Computed values

According to DFT (r2SCAN), KMgSb in P4/nmm (temperature: 300, grain: 50) has a max. principal κ_L (300 K, BTE, r2SCAN) of 4.90 W/(m·K), an isotope-pure κ_ph at T = 300 K, averaged over directions (BTE, r2SCAN) of 3.86 W/(m·K), a four-phonon scattering fraction for heat-carrying modes at 300 K from the Boltzmann transport equation with r2SCAN of 11 %, a κ-weighted median phonon MFP (r2SCAN, BTE, 300 K) of 29.0 nm and a ratio of polycrystalline to single-crystal lattice thermal conductivity for 50 nm grains at 300 K in r2SCAN of 60 %.
According to r²SCAN+rVV10 with independent particles and HSE06's gap, at 589 nm, SrSbBr2F5 in P-1 has a birefringence Δn at 589 nm for a photon energy below the direct gap of 0.889 and a n at 589 nm (for ħω < direct E_g) of 2.13.
At the r²SCAN+rVV10 level, SrSnS2 in P3_1 shows a V/N of 26.6 Å³/atom.
According to r²SCAN+rVV10, Al2IBr in Cm has a V/N of 35.6 Å³/atom.
At the DFT (r2SCAN) level, LaCuSb2 in P4/nmm shows an Allen-Dynes logarithmic average frequency ω_ln calculated with the r2SCAN functional of 8.3 meV, a clean-limit London penetration depth (r2SCAN) of 52 nm, a coherence length ξ of the defect-free superconductor calculated with the r2SCAN functional of 547 nm, a relative width of the superconducting gap distribution on the Fermi surface (r2SCAN functional) of 141 % and a λ⟨ω²⟩ (r2SCAN) of 70 meV².
At the hybrid DFT (HSE06) level, NaBr2Cl in P4/mmm shows a computed VBM–CBM gap of 2.30 eV.
According to DFT (r2SCAN), Tl2SrCl4 in I4/mmm has an electronic part of the relative permittivity (ε_el) of 3.71, a frequency of the softest optical mode at the Brillouin-zone center of 39 cm⁻¹ and a maximum zone-center phonon frequency with LO-TO splitting of 199 cm⁻¹.
According to DFT (r2SCAN), Sc4O4(OH)3F in Cm has a density of 3.44 g/cm³, a formation energy ΔE_cp relative to the most competing phases of 28 meV per atom and a cohesive energy E_c of 5.97 eV/atom.
At the DFT (r2SCAN) level, tI-Na2ZnSn5 shows a density of 5.10 g/cm³, a formation energy ΔE_cp relative to the most competing phases of 38 meV per atom and a cohesive energy E_c of 2.62 eV/atom.
According to r²SCAN+rVV10, CsPdTlP2 in Cmcm has a frequency of the softest optical mode at the Brillouin-zone center of 26 cm⁻¹ and a maximum zone-center phonon frequency with LO-TO splitting of 501 cm⁻¹.
According to DFT (r2SCAN), XeIBr in P2_1/c has a formation energy from the elements of -0.06 eV/atom.
According to DFT (r2SCAN), BaAu2TiS4 in I222 has a formation energy from the elements of -1.21 eV/atom.
According to r²SCAN+rVV10, CuHg3Te2I3 in P1 has a total magnetic moment per atom of 0.00 μ_B/atom.
At the DFT (LDA) level, Zn3WN4 in P-43m shows a formation energy from the elements of -0.47 eV/atom.
According to DFT (r2SCAN), K2CuAs in Cmcm has a total magnetic moment per atom of 0.00 μ_B/atom.
At the DFT (r2SCAN) level, Mg3Rh5B2 in P4/mbm shows a formation energy from the elements of -0.60 eV/atom.